Computed values

GaVO4 in P2/c, on the lattice of GaTaO4; r²SCAN (remark: without LO-TO splitting); ω<sub>max</sub>(Γ): 755 cm-1
Cu2Al2SeTe3 in C2; GGA-PBEsol; ΔE<sub>f</sub>: -0.4 eV per atom
CsClF<sub>6</sub> in R-3, +1.6% biaxial strain in the (0001) plane; optB88-vdW; mean atomic volume: 17 A^3/atom
Lu<sub>2</sub>ScInN<sub>4</sub> (lutetium scandium indium nitride) in P4/mmm; r²SCAN; ΔE<sub>f</sub>: -1.5 eV per atom
Zr<sub>3</sub>Sc<sub>3</sub>Ru<sub>2</sub>Rh<sub>4</sub> intermetallic in I4/mmm; HSE; ΔE<sub>f</sub>: -1.1 eV per atom
Ti<sub>3</sub>Al (trititanium aluminide) in I4/mmm; HISS; calculated energy gap: 0.0 eV [lab value: Ti3Al (P63/mmc): band gap = 0 eV (metallic, no gap)]
Ti2W in I4/mmm; MACE-MPA-0 (machine-learned potential) (remark: without LO-TO splitting); ω<sub>max</sub>(Γ): 253 cm-1
CrB-type yttrium monosilicide in Cmcm, -4.5% uniaxial strain along [010], other dimensions held; r²SCAN; minimum optical phonon frequency ω<sub>min</sub> at the Γ point (imaginary modes negative): 159.5 cm-1
LaNi<sub>3</sub>Si (lanthanum nickel silicide) in P4mm; vdW-DF3-opt1; N(E) within ~0.2 eV of E<sub>F</sub>: 0.775 states/eV per atom
YTlSe<sub>2</sub> (yttrium thallium selenide) in P6<sub>3</sub>/mmc; SCAN; ΔE<sub>f</sub>: -1.6 eV per atom
RhGa<sub>2</sub>In intermetallic in I-4m2; GGA-PBEsol; ΔE<sub>f</sub>: -0.1 eV per atom
AgAlSnTe<sub>3</sub>S in P1; GGA-PBEsol; mean atomic volume: 30 A^3/atom